DFT results

When the reaction Hf* + H(Me2amd)(g) → Hf(Me2amd)* + H* (on O) (Me2amd = N,N'-dimethylacetamidinate) at a top Hf atom (originally bonded to 5 O) on bare amorphous HfO2 (1.19 nm² cell) is calculated with r2SCAN+rVV10 (remark: not checked against measurements; one patch of a glass that a learned potential made), the ΔE of ligand uptake is -2.68 eV. We ran transition-state theory on optB88-vdW//r2SCAN+rVV10 on tetrakis(dimethylamido)hafnium adsorbed on a full inhibitor layer of aniline (bound by aniline + OH* → C6H6N* + H2O; 2.7 per nm²), less one molecule per cell, on amorphous MoO3 with 4.1 OH per nm² (a model of molybdenum's native oxide) (1.46 nm² cell, gas at 10 Pa) (remark: not checked against measurements; one patch of a glass that a learned potential made; with estimated vibrations) and found that its log10 of the equilibrium fractional coverage by the intact molecule at 250 °C, ignoring reactions is 0.0. We ran r2SCAN on HSE06 geometries on Mn(Si) in diamond cubic Si (charge -1, spin 2, about Cs symmetry, nucleus: Mn with 4 Si at 2.43 to 2.47 Å, part of the defect and with the most spin) (remark: transition-metal guests' couplings missed their lab check; may be spin-contaminated; the orbital term is left out, and may be large) and found that its isotropic ⁵⁵Mn HFC a_iso is 11.7 MHz and its dipolar part T of the ⁵⁵Mn hyperfine interaction (A∥ = a_iso + 2T) is -9.87 MHz. When a Co atom (bonded to 7 C) of intact adsorbed CoCp(CO)2 on 0.5 ML O(3-fold hollow)/Mo(110)-(2×1) (θ = 0.89 nm⁻²) is calculated with PBEsol ΔSCF on r2SCAN+rVV10 geometries (remark: not checked against measurements; less sure for a transition metal in a compound), the core-level Co 2p3/2 binding-energy shift (relative to Co bonded to 7 C in gaseous CoCp(CO)2, after adding the adsorbate-free surface's work function) is -2.03 eV. When the reaction Hf(OtBu)4 → C16H35HfO4* + H* (by C-H scission; Hf(OtBu)4 = tetrakis(tert-butoxo)hafnium) on pristine C54-TiSi2(001) (cell footprint 1.57 nm²) is calculated with rev-vdW-DF2//r2SCAN+rVV10 (remark: not checked against measurements; the slab has a lower form), the reaction energy from the separated reactants to the adsorbed products is -2.51 eV. We ran binary-encounter-Bethe (BEB) theory on Hartree-Fock orbitals with an ωB97M-V threshold on gaseous SiF3(OAc) (name: (acetato)trifluorosilane) (remark: not checked against measurements) and found that its total EI cross section (100 eV) is 10.9 Å², its total EI cross section (200 eV) is 9.81 Å², its total EI cross section (500 eV) is 6.35 Å² and its total EI cross section (1000 eV) is 4.00 Å². We ran transition-state theory on optB88-vdW//r2SCAN+rVV10 on the reaction [C2H3O2]* + Mo(cht)(CO)3 → [C2H3O2]Mo(cht)(CO)2* + CO (Mo(cht)(CO)3 = tricarbonyl(cycloheptatriene)molybdenum) at a full inhibitor layer of acetic acid (bound by AcOH + OH* → C2H3O2* + H2O; 5.4 per nm²) on a-Al2O3 slab with 7.2 surface OH per nm² (1.11 nm² periodic slab, gas held at 10 Pa) (remark: not checked against measurements; one patch of a glass that a learned potential made; the reference layer relaxed to a lower form; the slab has a lower form; with estimated vibrations) and found that its activation energy from the local Arrhenius slope for gaseous product desorption at 250 °C is 0.30 eV and its log10(k_des/s⁻¹) of the gaseous product at 250 °C is 11.4. When the gas-phase reaction Ti(iPr)4 → TiH(iPr)3 + propene is calculated with ωB97M-V//PBE0-D3(BJ) (remark: not checked against measurements), the ΔH(298 K) of reaction is 113.3 kJ/mol, the ΔG_r at 298 K and 1 bar is 57 kJ/mol, the ΔG_r at 500 K and 1 bar is 18 kJ/mol and the ΔG_r at 700 K and 1 bar is -21 kJ/mol. We ran scalar-relativistic CCSD(T) on an isolated neutral Rh–Rh atom pair (lowest electronic state found, relative to the separated-atom limit) (remark: not checked against measurements) and found that its energy relative to the separated atoms at R = 1 Å is 192.2 eV, its energy relative to the separated atoms at R = 1.1 Å is 116.3 eV, its energy relative to the separated atoms at R = 1.2 Å is 70.53 eV, its energy relative to the separated atoms at R = 1.3 Å is 42.56 eV, its energy relative to the separated atoms at R = 1.4 Å is 25.21 eV and its energy relative to the separated atoms at R = 1.5 Å is 14.11 eV. When interstitial H near the Si(001)/Si2N2O interface (4.3 Å into the amorphous Si2N2O from interface 2, bonded to 1 N at charge +1, bonded to 2 Si at charge -1, Fermi level at the VBM of Si, against H2 molecules) is calculated with HSE06 (remark: one site in one model; its depth differs with its charge; not checked against measurements), the E_f (q = -1) is 2.10 eV. When the reaction SiHSiH3(g) + H* → SiH2(SiH3)* (insertion in a surface bond) at a surface Ge atom next to Si on H-covered Si(001)-2×1 (2.36 nm² cell) is calculated with ωB97M-V//r2SCAN+rVV10 with a CCSD(T) cluster correction (remark: not checked against measurements; a structure isn't fully relaxed), the energy of the product relative to the separated reactants is -3.01 eV. When the gas-phase dissociation SrCp⁺ → Sr + Cp⁺ is calculated with ωB97M-V//ωB97X-D3(BJ) (remark: not checked against measurements), the energy of dissociation at 0 K is 6.40 eV. We ran PBEsol ΔSCF on r2SCAN+rVV10 geometries on a surface F atom (bonded to Si, and to Zr of the adsorbate; level with the adsorbate-free surface's top heavy atom) beside intact adsorbed ZrCl4 on F-covered α-cristobalite SiO2(101) (F coverage = 4.9 nm⁻²) (θ = 0.61 nm⁻²) (remark: its lab check passed, but had no case like this) and found that its F 1s XPS binding energy referred to the vacuum level of the surface before adsorption and calibrated to a single measured peak is 693.55 eV. We ran PBE0-D3(BJ) on r2SCAN+rVV10 geometries on the reaction Si-O + H2 → Si-H + H-O of one molecule with one Si-O bond in H-free a-SiO_xC_y with 9 at.% C (cell composition Si42C10O64) (local geometry of one 1.68 Å bond selected for low product-state energy: target Si linked to 3 O and 1 C, outgoing O to 2 Si with a bridging angle of 125°) (remark: the same calculation in r2SCAN+rVV10 missed its lab check on reaction energies; the glass is a bond-switching model) and found that its reaction energy relative to the gas-phase molecule and the pristine glass (negative = exothermic) is -0.67 eV. When the dissociation of adsorbed SiH3SiHSiH3 into adsorbed SiH3SiH and SiH3 on the Si-terminated Mo3Si(110) surface is calculated with r2SCAN+rVV10//rev-vdW-DF2 (remark: the same calculation in rev-vdW-DF2 missed its lab check; an adsorbate has partly split), the energy barrier for the surface reaction from the adsorbed initial state is 0.40 eV. When an O atom (bonded to 1 In and 2 Ga; 3.12 Å from the defect) at an O vacancy (charge 0; the missing O was bonded to 1 In and 2 Ga; nearest metals In at 1.5 Å, Ga at 1.8 Å, Ga at 2.5 Å, Ga at 3.4 Å and Ga at 3.7 Å) in In-Ga-O in the amorphous phase (In:Ga at. ratio 1:5) is calculated with LAK on r2SCAN geometries (remark: such values missed their lab check; a learned potential made the glass), the C_Q (e²qQ/h) of ¹⁷O is 3.56 MHz. We ran ωB97M-V//ωB97X-D3(BJ) on the gas-phase dissociative ionization e⁻ + TiCl3(OSiMe3) → TiCl3 + OSiMe3⁺ (rearranged) + 2 e⁻ (remark: not checked against measurements) and found that its 0 K thermochemical threshold energy is 10.57 eV. We ran HSE06 on r2SCAN geometries on an O atom (neighbours Ga at 1.81 Å (which has 4 O), Zn at 1.95 Å (4 O), In at 2.06 Å (4 O); 2.67 Å from the defect) at an O vacancy (charge +1; the missing O was bonded to 2 In and 1 Zn; nearest metals In at 1.9 Å, In at 1.9 Å, Zn at 2.9 Å, Zn at 3.4 Å and Ga at 3.6 Å) in InGaZnO4 in the amorphous phase (remark: a learned potential made the glass; this form is never the stable one in HSE06) and found that its s-orbital spin population in the atom's PAW sphere is 0.005 electrons and its p-electron spin moment of the atom within its PAW sphere is 0.064 electrons. We ran HSE06 on r2SCAN+rVV10 geometries on a Pca2_1 ZrO2 (001) slab in vacuum (6 cation layers) (polar axis along c, under +3% biaxial strain, 1 OH⁻ adsorbed on the positive surface and 1 H⁺ on the negative surface per 28 Å² cell) (remark: not checked against measurements; sensitive to the arrangement of H; the k-mesh can miss a band edge) and found that its E_ea relative to the bulk conduction-band edge (positively polarised face) is 2.00 eV and its electron affinity E_vac − E_C (bulk E_C, surface with negative bound polarization charge) is 1.46 eV. When a single F-for-O substitution in an amorphous oxide with cation composition In:Ga:Zn = 2:1:2 (oxygen site, original nearest neighbors: Ga 1.90 Å, Zn 2.05 Å, Zn 2.05 Å, Zn 2.05 Å) is calculated with HSE06 (remark: a learned potential made the glass; not checked against measurements; one site in one model), the ΔE_rxn of O vacancy filling (½F2 reference, charge 0 → +1, E_F = E_C, negative when favored) is -5.09 eV and the ΔE_rxn of O vacancy filling (½F2 reference, charge +2 → +1, E_F = E_C, negative when favored) is -4.17 eV. When gaseous C2F6 (name: hexafluoroethane) is calculated with ωB97M-V//ωB97X-D3(BJ) (remark: the ion is at best metastable), the F 2p contribution to the orbital occupied by the extra electron in the strongly stretched anion is 41 %, the C 2p contribution to the orbital occupied by the extra electron in the strongly stretched anion is 39 %, the C 2s contribution to the orbital occupied by the extra electron in the strongly stretched anion is 12 %, the share of the extra electron's orbital in the much stretched anion that lies outside the free atoms' occupied shells is 7 % and the root-mean-square radius of the extra electron's orbital in the much stretched anion is 1.5 Å. We ran PBEsol with a finer k-mesh on r2SCAN+rVV10 geometries on a polar tetragonal (P4mm) KNbO3(001) slab between the (001) faces of two short-circuited aluminum electrodes (16 cation planes thick, ending in NbO2 below and KO above, fcc Al strained to fit the film, abrupt single-domain model, at the bottom electrode) (remark: the same calculation in r2SCAN+rVV10 missed its lab check; an electrode reconstructed; sensitive to the k-mesh; carriers spilled into the film in r2SCAN+rVV10, so barriers and fields reflect a pinned band edge, not the interface; includes any change in the interface's bonding) and found that its Φ_n(P away from electrode) − Φ_n(P toward electrode) is 0.05 eV. We ran ωB97M-V without VV10//ωB97X-D3(BJ) on gaseous AlMe3(CO) (name: carbonyltrimethylaluminium) and found that its dipole moment is 1.81 D. When interstitial C (charge +2; 0.7 Å into the amorphous SiO2 from the interface; nearest its centre are C at 0.0 Å, O at 1.1 Å and C at 1.4 Å) in a stack of SiO2/4H-SiC(11-20) is calculated with PBEsol on HSE06 geometries (remark: atoms' shifts narrowly missed their lab check; one small model of the interface; atoms move off their sites), the change in initial-state O 1s binding energy caused by the defect at one atom 1.1 Å from its centre is 3.52 eV, the change in initial-state C 1s binding energy caused by the defect at one atom 1.4 Å from its centre is 1.56 eV, the initial-state contribution to the defect-induced Si 2p binding-energy shift ΔE_B of an individual atom 2.6 Å from the defect center (algebraically lower of 2 distinct shifts at that distance) is 1.67 eV, the initial-state contribution to the defect-induced Si 2p binding-energy shift ΔE_B of an individual atom 2.6 Å from the defect center (algebraically higher of 2 distinct shifts at that distance) is 1.96 eV, the initial-state contribution to the defect-induced O 1s binding-energy shift ΔE_B of an individual atom 2.7 Å from the defect center (algebraically lower of 2 distinct shifts at that distance) is 1.00 eV and the initial-state contribution to the defect-induced O 1s binding-energy shift ΔE_B of an individual atom 2.7 Å from the defect center (algebraically higher of 2 distinct shifts at that distance) is 1.59 eV. We ran r2SCAN+rVV10//rev-vdW-DF2 on the reaction CH2C(C)CH2* + O* → CH2C(C)CH* + OH* on the Ru(0001) surface (remark: the same calculation in rev-vdW-DF2 missed its lab check) and found that its E_a relative to separately adsorbed reactants is 1.84 eV. We ran r2SCAN+rVV10 on the (010) surface of β-Ga2O3, hydroxylated with 5.8 terminal and 5.8 bridging OH groups per nm², following adsorption of 5.8 HCl per nm² (simulation cell with a 1.37 nm² cross-section parallel to the surface) (remark: a rebuilt layer, which a real surface needn't reach) and found that its mean Bader charge of lifted surface Ga bonded to 2 Cl from the added atoms, before modification is 1.94 e and its mean Bader charge of lifted surface Ga bonded to 2 Cl from the added atoms, after modification is 1.81 e. When a P atom (in PH2; bonded to 2 H, and to 2 Ir of the surface) of reacted PH3 (split into PH2 (on Ir) and H (on Ir)) on bare Ir(111) (coverage 0.98 per nm²) is calculated with PBEsol ΔSCF on r2SCAN+rVV10 geometries (remark: not checked against measurements; other products may be lower), the phosphorus 2p3/2 core-electron binding energy shift (ΔCEBE) from P bonded to 3 H in gaseous PH3, after addition of the work function of the surface without adsorbate is -1.44 eV. We ran r2SCAN + Boltzmann transport with a constant mean free path on NbNiGe in Pnma (at the r2SCAN equilibrium geometry, lattice constants ordered b < a < c) (remark: this method missed its lab check; the bands' parts of the mean Hall coefficient nearly cancel, so unequal scattering could change even its sign; so anisotropic that a polycrystal's value can lie far from the mean) and found that its apparent carrier density 1/(e·abs(⟨R_H⟩)) at 295 K is 16.2 ×10²² cm⁻³ and its Hall mobility per nanometre of carrier mean free path (T = 295 K) is 0.200 cm²/Vs. When the C + Pd system (two neutral atoms in free space) (minimum-energy electronic state among those found) is calculated with scalar-relativistic r2SCAN, the energy gap between the two lowest electronic configurations found at 1.2 Å is 0.49 eV, the energy gap between the two lowest electronic configurations found at 1.3 Å is 0.38 eV, the energy gap between the two lowest electronic configurations found at 1.4 Å is 0.27 eV and the energy gap between the two lowest electronic configurations found at 1.5 Å is 0.17 eV. When a free-standing (110) film of 4 cation layers cut from tetragonal (P42/nmc) Hf0.5Zr0.5O2 (indexed on a 3.6 × 3.6 × 5.2 Å cell, Hf and Zr in alternate planes, in-plane lattice relaxed, with areas as cut, bare, held to its symmetry) is calculated with r2SCAN+rVV10 (remark: not checked against measurements; keeps its phase only while its symmetry is held), the effective coordination number in cation layer 1 from the surface, averaged over both faces is 5.0 and the effective coordination number in cation layer 2 from the surface, averaged over both faces is 6.6. We ran r2SCAN ΔSCF on r2SCAN+rVV10 geometries on a surface Al atom (bonded to 6 Ni and 4 Al, and to Ni of the adsorbate; level with the adsorbate-free surface's top heavy atom; one of 2 alike) beside intact adsorbed Ni(CO)4 on clean (110)-oriented NiAl surface (θ = 1.08 nm⁻²) (remark: its lab check passed, but had no case like this; partly dissociated, with a bond stretched by over 18%; at best metastable, as a reacted form is lower) and found that its Al 2p3/2 binding energy shift relative to the substrate peak is 0.17 eV, its Al 2p3/2 initial-state shift vs. the substrate line is 0.40 eV and its final-state component of the Al 2p3/2 CLS (referenced to the substrate line) is -0.23 eV. We ran RPBE//rev-vdW-DF2 on the reaction Si3H8* → SiH3SiH2* + SiH3* on Si-terminated tetragonal MoSi2(112) precovered with 16.9 Si per nm² (1.24 nm² of surface per periodic cell) (remark: the surface itself rearranges; the layer rearranges into a lower form than its reference; the layer has a lower arrangement that the search missed; counts from the reactant's rearranged layer) and found that its reverse barrier height, E_b,rev, from products at infinite separation on the surface is 2.41 eV.